1. TaTiRu3Co3 [P4mm], -3% biaxial strain in the (001) plane, other dimensions held: SCAN average DOS within approximately ±0.2 eV of the Fermi level 1.009 states/eV per atom
2. Al3 Ni1 Pt1 [P3m1, No. 156], fixed NiCuAl$_3$ cell: DFT-PBE average DOS within approximately ±0.2 eV of the Fermi level 0.204 states/eV per atom
3. Se2 Ta1 Te2 Ti1 [P$\bar{6}$m2, No. 187]: DFT (LDA) average DOS within approximately ±0.2 eV of the Fermi level 0.762 states/eV per atom
4. GeSi3C3Sn [P3m1], -0.8% uniaxial strain along [11-20]: PBE+D3(BJ) average DOS within approximately ±0.2 eV of the Fermi level 0.125 states/eV per atom, strain-induced change in total energy 0.628 meV per atom, σ (uniaxial, tension positive) -1.550 GPa
5. Si1 Sn1 [Cm, No. 8], uniaxial strain ∥ [010]: +1.5%, transverse dimensions constant: PBE+SOC average DOS within approximately ±0.2 eV of the Fermi level 0.064 states/eV per atom
6. MoNi3 [Pmmn]: DFT-PBE average DOS within approximately ±0.2 eV of the Fermi level 0.786 states/eV per atom
7. Ag1 Au1 Bi1 Cu1 [P3m1, No. 156]: DFT (LDA) average DOS within approximately ±0.2 eV of the Fermi level 0.361 states/eV per atom
8. LaYPt4Si4 [Cmmm]: SCAN average DOS within approximately ±0.2 eV of the Fermi level 0.338 states/eV per atom
9. Fe1 O2 Zn1 [P4/mmm, No. 123]: DFT (LDA) average DOS within approximately ±0.2 eV of the Fermi level 0.485 states/eV per atom, ⟨v$_F$⟩ 3.786 10⁵ m/s, spin polarization near E$_F$ -58.55 %, maximum local spin moment 2.408 Bohr magnetons
10. Ag1 Al4 Ni3 [P4/mmm, No. 123]: DFT (r2SCAN) average DOS within approximately ±0.2 eV of the Fermi level 0.315 states/eV per atom
11. BiCoO3 [R3c]: DFT (LDA) (remark: doubtful: the average over energy may be far from the value at the Fermi level itself, and can even change the other way) average DOS within approximately ±0.2 eV of the Fermi level 0.358 states/eV per atom
12. TaWS2Se2 [P3m1], +1.5% uniaxial strain along [11-20]: DFT-PBE average DOS within approximately ±0.2 eV of the Fermi level 0.429 states/eV per atom